At the DFT (LDA) level, the (100) surface of Hf6CN5 (C2/m) (20.3 Å film) shows a work function Φ of 2.6 eV.
According to DFT-PBE, orthorhombic Pd4Au3Ag2In3(010) surface (Imm2) (12.6 Å thick) has a work function Φ of 4.4 eV.